Computed values

[DFT (PBEsol)] FeRhNi4 in Amm2, orthorhombic: reflectance at 589 nm = 71.26 %, refractive index at 589 nm = 2.850, extinction coefficient at 589 nm = 4.984, refractive index at 193 nm = 1.150, extinction coefficient at 193 nm = 1.924